First-principles data

When one Zn atom adsorbed on two epitaxial Zn monolayers constrained to the in-plane lattice of their Cu(111) substrate is calculated with transition-state theory on PBEsol with r2SCAN+rVV10's prefactor (remark: not checked against measurements; the added element's arrangement is assumed; only a scale, as the barrier is under 3 kT), the per-path rate constant for hopping in the lowest-barrier direction at 25 °C is 4.6e+11 s⁻¹, the per-path rate constant for hopping in the lowest-barrier direction at 100 °C is 5e+11 s⁻¹, the per-path rate constant for hopping in the lowest-barrier direction at 250 °C is 5.4e+11 s⁻¹ and the per-path rate constant for hopping in the lowest-barrier direction at 400 °C is 5.7e+11 s⁻¹.